First-principles data

At the DFT-PBEsol level, MgY2InO (P4/mmm) (remark: doubtful: the cell and its end members may not have kept one structure) shows an energy of mixing from MgY3O and MgIn3O in the Pm-3m structure of -212.1 meV/atom.

According to DFT-PBEsol, MgYIn2O (P4/mmm) (remark: doubtful: the cell and its end members may not have kept one structure) has an energy of mixing from MgY3O and MgIn3O in the Pm-3m structure of -269.1 meV/atom.